Simulation summary

* cubic Rb4CdI6 (space group Im-3m): HSE06 hybrid DFT calculated minimum vertical gap between the valence and conduction bands 3.78 eV
* monoclinic silver hexathiohypodiphosphate (space group C2/m): r2SCANh calculated minimum vertical gap between the valence and conduction bands 2.33 eV, crystal density 4.35 g/cm³